First-principles data

ωB97M-V//ωB97X-D3(BJ) run on gas-phase dissociative ionization e⁻ + Cu(acac)(CNMe) → Cu(acac)⁺ + CNMe + 2 e⁻, CNMe: methyl isocyanide, acac: acetylacetonato (remark: not checked against measurements; the double hybrid and the other functionals disagree) finished: thermodynamic threshold energy at 0 K = 9.40 eV